With r²SCAN, we obtain for nickel at the palladium position (6-fold site) in trigonal AlLuPd (No. 157) (on 1 of 9 sublattice sites) a lattice parameter a of 6.943 angstrom, a cell parameter along the c axis of 4.025 angstrom, a mean dopant–neighbour distance over the 6 closest atoms of 2.535 angstrom and a volume change per atom of -1.245 %.

Calculations on a neutral Se-on-Pt antisite (next to 3 Se and 3 Te) in PtSeTe (P-3m1) (36-atom cell) with TM yield an electronic density of states near the Fermi level (within about 0.4 eV) of 0.346 states/eV per atom.

With GGA-PBEsol, we obtain for rhombohedral ordered Ag3In0.5Al0.5 (No. 148) (remark: without LO-TO splitting) an ω_max(Γ) of 231 cm-1.

Calculations on phosphorus at the silicon position (site 3 of 7) in orthorhombic CSi13 (No. 44) (x_P = 3.85%) with mBEEF yield a calculated highest occupied to lowest unoccupied eigenvalue gap of 0.000 eV.